Calculated properties

According to r²SCAN molecular dynamics, the recoil ejection of AlF from the surface of reconstructed F-terminated amorphous Al2O3 (COM kick to AlF along the outward normal, E_recoil = 18.28 eV, 3 Al-O bonds to slab, group's Al at depth 1.40 Å from topmost atom, A_cell = 1.11 nm², T = 0 K, one run) (remark: a learned potential made the glass) has a z(62.06 fs) − z(0) for AlF of 3.51 Å and a z(76.72 fs) − z(0) for AlF of 4.00 Å.